Task: estimate the PBEsol+D3 result for Ga7P4Sb3 in R3m (remark: doubtful: it includes the strain energy of another functional's geometry).
Answer: E_form -0.2 eV atom⁻¹